First-principles data

Formula, Space group, Case, Method, Remark, Result
4H-SiC, -, "Agᵢ center, net spin 1 μB at charge 0 and 0 μB at charge -1, in a metastable form at charge 0", HISS + one-dimensional multiphonon theory with HSE06 coupling, "one charge is never the lowest (negative U); such values missed their lab check badly, and real capture can be far faster", direct multiphonon capture cross-section at 300 K (electron capture at charge 0) 2.7e-17 cm²
zinc-blende GeSi, -, Rh_Si center, HSE06 hybrid DFT, less sure for a partly filled d or f shell, transition level above valence band (+1/0) 0.39 eV; transition level below conduction band (+1/0) 0.71 eV; transition level above valence band (0/-1) 0.79 eV; transition level below conduction band (0/-1) 0.30 eV
a-InGaZnO₄ obtained at a quenching rate of 270 K ps⁻¹, -, "O atom (neighbours Zn at 1.93 Å (which has 4 O), Zn at 2.05 Å (4 O), In at 2.18 Å (6 O), In at 2.39 Å (6 O); 2.59 Å from the defect) at an O vacancy (charge 0; the missing O was bonded to 1 In, 1 Ga and 2 Zn; nearest metals Ga at 1.5 Å, Zn at 1.8 Å, In at 2.3 Å, Zn at 2.6 Å and Ga at 3.4 Å)", r²SCAN with a full core hole, such values missed their lab check; a learned potential made the glass; the structure isn't a minimum in HSE06; includes a lasting rearrangement of the glass, shift of the onset of the O K-edge absorption (relative to the same atom without the defect) -0.28 eV; shift of the centroid of the O K-edge absorption (relative to the same atom without the defect) -0.29 eV
"amorphous mixed oxide of indium, gallium and zinc in the atomic proportions 1:2:1", -, "O atom (bonded to 3 Ga; 2.89 Å from the defect) at an O vacancy holding one H (charge -1; as H on metal; the missing O was bonded to 1 In, 2 Ga and 1 Zn; nearest metals Ga at 1.6 Å, In at 1.8 Å, Ga at 2.1 Å, Zn at 2.6 Å and Zn at 3.6 Å)", HSE06 on r²SCAN geometries, "such values missed their lab check; a learned potential made the glass; metals trap two of the electrons, and in HSE06 such forms are almost never as stable as charge +1", quadrupole coupling C_Q of ¹⁷O 5.87 MHz
"monoclinic Hf₀.₅Zr₀.₅O₂, space group P21/c, with Ti substituted on 6.25% of the cation sublattice", -, "clamped to the polar phase's (111) plane at 0% biaxial strain, in its own lowest orientation, one quasi-random Hf15Zr15Ti2O64 cell", HSE06 on r²SCAN+rVV10 geometries, not checked against measurements; the monoclinic phase is strongly distorted, computed band gap (counting any defect levels) 5.0 eV
(20-21) twin grain boundary in WC-structure MoP, -, -, r2SCAN meta-GGA, not checked against measurements, "work of separation to the crystal's plain, relaxed faces 2.87 J/m²; work of cleaving the perfect crystal on the boundary's planes 4.47 J/m²"
wurtzite GaN, P63mc, "interstitial O, neutral, 1e20 defects/cm³", PBEsol (partly with r²SCAN force constants) + T-matrix and Boltzmann transport, "the same calculation in r2SCAN missed its lab check; rough, as an atom is too loosely held to be harmonic", mean phonon-defect scattering rate (1 THz) 0.61 ns⁻¹; mean phonon-defect scattering rate (1.5 THz) 4.4 ns⁻¹; mean phonon-defect scattering rate (2 THz) 25 ns⁻¹; mean phonon-defect scattering rate (3 THz) 140 ns⁻¹; mean phonon-defect scattering rate (4 THz) 52 ns⁻¹; mean phonon-defect scattering rate (6 THz) 42 ns⁻¹
Ag substituting for one Si atom at a depth of 3.2 Å in Si-terminated Mo₃Si(110), -, -, rev-vdW-DF2, -, height of Ag above the clean surface's top atoms -3.21 Å; displacement of Ag from the lattice site 0.03 Å; distance from Ag to the nearest Mo 2.70 Å; Bader charge of Ag -0.68 e; largest displacement of a host atom 0.09 Å